{"compound": "Y3Au5", "space_group": "P-62m", "system": "(10-10) surface, 18.9 Å film", "method": "PBEsol", "D(E) averaged from about 0.2 eV below to about 0.2 eV above EF [states/eV per atom]": 0.713}
{"compound": "Ta5Rh4Pt", "space_group": "P4/mmm", "system": "(1 1 0) surface, 4.0 Å film", "method": "r²SCAN+D3(BJ)+SOC", "D(E) averaged from about 0.2 eV below to about 0.2 eV above EF [states/eV per atom]": 0.892}
{"compound": "La3InGe", "space_group": "Fmmm", "system": "(1 1 0) surface, 11.6 Å film", "method": "PBEsol", "D(E) averaged from about 0.2 eV below to about 0.2 eV above EF [states/eV per atom]": 0.989}
{"compound": "Zr3SiN", "space_group": "Cmcm", "system": "(1 0 0) surface, 6.9 Å film", "method": "r²SCAN+SOC", "D(E) averaged from about 0.2 eV below to about 0.2 eV above EF [states/eV per atom]": 0.785}
{"compound": "Mg3RhAl3Si2", "space_group": "P-62m", "system": "(10-10) surface, 5.8 Å film", "method": "HISS", "D(E) averaged from about 0.2 eV below to about 0.2 eV above EF [states/eV per atom]": 0.390}
{"compound": "Ba3In2Ge2", "space_group": "Immm", "system": "(0 1 0) surface, 10.1 Å film", "method": "PBEsol", "D(E) averaged from about 0.2 eV below to about 0.2 eV above EF [states/eV per atom]": 0.660}
{"compound": "TiW2AgAl5", "space_group": "Fmm2", "method": "WC", "D(E) averaged from about 0.2 eV below to about 0.2 eV above EF [states/eV per atom]": 0.748}
{"compound": "Y2Pt4InGa", "space_group": "P-3m1", "system": "(10-10) surface, 3.8 Å film", "method": "HSE06", "remark": "doubtful", "D(E) averaged from about 0.2 eV below to about 0.2 eV above EF [states/eV per atom]": 0.483}
{"compound": "Sc4Rh2NiGa", "space_group": "R-3m", "system": "(10-10) surface, 3.9 Å film", "method": "PBEsol", "D(E) averaged from about 0.2 eV below to about 0.2 eV above EF [states/eV per atom]": 0.794}
{"compound": "MgScIrNi", "space_group": "F-43m", "system": "(110) surface, 11.0 Å film", "method": "r²SCAN+rVV10", "D(E) averaged from about 0.2 eV below to about 0.2 eV above EF [states/eV per atom]": 0.476}
{"compound": "Sc5RuPd4", "space_group": "P4/mmm", "system": "(110) surface, 6.9 Å film", "method": "r²SCAN+SOC", "remark": "doubtful", "D(E) averaged from about 0.2 eV below to about 0.2 eV above EF [states/eV per atom]": 0.718}
{"compound": "Ti3Pt5", "space_group": "P4/mmm", "system": "(1 1 0) surface, 9.3 Å film", "method": "r2SCAN", "D(E) averaged from about 0.2 eV below to about 0.2 eV above EF [states/eV per atom]": 0.660}
{"compound": "VCo2Ga3", "space_group": "P4/mmm", "method": "PBEsol", "D(E) averaged from about 0.2 eV below to about 0.2 eV above EF [states/eV per atom]": 0.633, "shear modulus (VRH average) [GPa]": 80.86, "Young's modulus E in the Hill approximation [GPa]": 211.7, "stiffness matrix element C11 [GPa]": 274.3, "stiffness matrix element C12 [GPa]": 128.8, "stiffness matrix element C13 [GPa]": 160.3}
{"compound": "Ta2CN", "space_group": "P-6m2", "system": "(11-20) surface, 4.5 Å film", "method": "MS1", "D(E) averaged from about 0.2 eV below to about 0.2 eV above EF [states/eV per atom]": 0.710}
{"compound": "Fe2PtNi", "space_group": "R-3m", "system": "(11-20) surface, 5.2 Å film", "method": "HSE12s", "D(E) averaged from about 0.2 eV below to about 0.2 eV above EF [states/eV per atom]": 0.292, "spin polarisation in the vicinity of the Fermi level [%]": -25.33, "largest local magnetic moment (spin contribution) [μB]": 3.498}
{"compound": "Ag3Te", "space_group": "P63/mmc", "system": "(0001) surface, 9.5 Å film", "method": "PBEsol", "D(E) averaged from about 0.2 eV below to about 0.2 eV above EF [states/eV per atom]": 0.306}
{"compound": "Hf2AlSi2", "space_group": "Immm", "system": "(1 0 0) surface, 7.7 Å film", "method": "PBEsol", "D(E) averaged from about 0.2 eV below to about 0.2 eV above EF [states/eV per atom]": 0.596}
{"compound": "BaFe2Si2", "space_group": "I4/mmm", "system": "(1 0 0) surface, 8.1 Å film", "method": "HSE12", "D(E) averaged from about 0.2 eV below to about 0.2 eV above EF [states/eV per atom]": 0.238, "spin polarisation in the vicinity of the Fermi level [%]": 95.18, "largest local magnetic moment (spin contribution) [μB]": 2.919}
{"compound": "Fe2PtNi4", "space_group": "Cm", "system": "(010) surface, 6.4 Å film", "method": "r2SCAN", "D(E) averaged from about 0.2 eV below to about 0.2 eV above EF [states/eV per atom]": 0.768, "spin polarisation in the vicinity of the Fermi level [%]": -62.83, "largest local magnetic moment (spin contribution) [μB]": 3.333}
{"compound": "Ti2Ag", "space_group": "I4/mmm", "system": "(101) surface, 8.4 Å film", "method": "HISS", "D(E) averaged from about 0.2 eV below to about 0.2 eV above EF [states/eV per atom]": 0.589}
{"compound": "HfPd6Zn5", "space_group": "Cmmm", "system": "(0 1 0) surface, 6.0 Å film", "method": "r²SCAN+SOC", "D(E) averaged from about 0.2 eV below to about 0.2 eV above EF [states/eV per atom]": 0.584}
{"compound": "MnB", "space_group": "Cmcm", "system": "(0 0 1) surface, 4.4 Å film", "method": "HSE06", "D(E) averaged from about 0.2 eV below to about 0.2 eV above EF [states/eV per atom]": 0.208, "spin polarisation in the vicinity of the Fermi level [%]": 8.97, "largest local magnetic moment (spin contribution) [μB]": 3.485}
{"compound": "YCuMnTe3", "space_group": "Cmcm", "system": "2D form, 2 layers", "method": "r²SCAN+rVV10", "D(E) averaged from about 0.2 eV below to about 0.2 eV above EF [states/eV per atom]": 0.059, "spin polarisation in the vicinity of the Fermi level [%]": 19.35, "largest local magnetic moment (spin contribution) [μB]": 4.300}
{"compound": "Fe8Zn", "space_group": "I4/mmm", "method": "PBEsol", "D(E) averaged from about 0.2 eV below to about 0.2 eV above EF [states/eV per atom]": 1.010, "spin polarisation in the vicinity of the Fermi level [%]": 5.23, "shear modulus (VRH average) [GPa]": 79.80, "Young's modulus E in the Hill approximation [GPa]": 206.6, "stiffness matrix element C11 [GPa]": 237.0, "stiffness matrix element C12 [GPa]": 158.3}